DFT results

Formula, Symmetry, Functional, Calculated VBM–CBM gap [eV]
AlSi2S, P-3m1, DFT-HSE06, 1.17
LiCaAlBi2, P2/m, DFT-HSE06, 0.13
silver metavanadate, R3c, DFT-HSE06, 2.82
Ag2Cr3Hf4Si3O24, C2, DFT-HSE06, 2.21